Calculated properties

Within r²SCAN+rVV10 shifted to the HSE06 gap, Br2ILi2Rb [P21/m] is found to have a direct absorption onset at α = 1 μm⁻¹ of 5.48 eV, a theoretical blueshift of the absorption onset from the bandgap of 0.12 eV, a direct absorption onset at α = 10 μm⁻¹ of 6.26 eV, a direct absorption coefficient at 589 nm of 0.00 per μm and a η_max of an ideal 0.5 μm thick solar cell (direct transitions only) of 0.0 %.
Within r²SCAN shifted to the HSE06 gap, As5Cs3O9 [P31m] is found to have a direct absorption onset at α = 1 μm⁻¹ of 4.61 eV, a theoretical blueshift of the absorption onset from the bandgap of 0.15 eV, a direct absorption onset at α = 10 μm⁻¹ of 4.96 eV, a direct absorption coefficient at 589 nm of 0.00 per μm and a η_max of an ideal 0.5 μm thick solar cell (direct transitions only) of 0.0 %.
Within r²SCAN shifted to the HSE06 gap, ClErMoO4 [C2/m] (remark: 4f levels left out) is found to have a direct absorption onset at α = 1 μm⁻¹ of 4.38 eV, a theoretical blueshift of the absorption onset from the bandgap of 0.63 eV, a direct absorption onset at α = 10 μm⁻¹ of 5.03 eV, a direct absorption coefficient at 589 nm of 0.00 per μm and a η_max of an ideal 0.5 μm thick solar cell (direct transitions only) of 0.0 %.
Within r²SCAN shifted to the HSE06 gap, Zn2GaPN4 [I-4] is found to have a direct absorption onset at α = 1 μm⁻¹ of 4.45 eV, a theoretical blueshift of the absorption onset from the bandgap of 0.56 eV, a direct absorption onset at α = 10 μm⁻¹ of 5.39 eV, a direct absorption coefficient at 589 nm of 0.00 per μm and a η_max of an ideal 0.5 μm thick solar cell (direct transitions only) of 0.0 %.
the potassium thallium bromide K3TlBr4 [I4/mmm] was studied in r²SCAN shifted to the HSE06 gap+SOC, where its direct absorption onset at α = 1 μm⁻¹ equals 3.39 eV, its theoretical blueshift of the absorption onset from the bandgap equals 0.00 eV, its direct absorption onset at α = 10 μm⁻¹ equals 4.20 eV, its direct absorption coefficient at 589 nm equals 0.00 per μm and its η_max of an ideal 0.5 μm thick solar cell (direct transitions only) equals 1.8 %.
C10H9BrN4S [P-1] was studied in r²SCAN+rVV10 shifted to the HSE06 gap, where its direct absorption onset at α = 1 μm⁻¹ equals 3.29 eV, its theoretical blueshift of the absorption onset from the bandgap equals 0.03 eV, its direct absorption onset at α = 10 μm⁻¹ equals 3.40 eV, its direct absorption coefficient at 589 nm equals 0.00 per μm and its η_max of an ideal 0.5 μm thick solar cell (direct transitions only) equals 2.3 %.
Within r²SCAN+rVV10 shifted to the HSE06 gap, the cesium lead rhodium chloride CsPbRhCl6 [P312] is found to have a direct absorption onset at α = 1 μm⁻¹ of 3.11 eV, a theoretical blueshift of the absorption onset from the bandgap of 0.12 eV, a direct absorption onset at α = 10 μm⁻¹ of 4.96 eV, a direct absorption coefficient at 589 nm of 0.00 per μm and a η_max of an ideal 0.5 μm thick solar cell (direct transitions only) of 2.2 %.
the rubidium silver beryllium bromide RbAgBeBr4 [P21/m] was studied in r²SCAN+rVV10 shifted to the HSE06 gap, where its direct absorption onset at α = 1 μm⁻¹ equals 4.87 eV, its theoretical blueshift of the absorption onset from the bandgap equals 0.51 eV, its direct absorption onset at α = 10 μm⁻¹ equals 5.53 eV, its direct absorption coefficient at 589 nm equals 0.00 per μm and its η_max of an ideal 0.5 μm thick solar cell (direct transitions only) equals 0.0 %.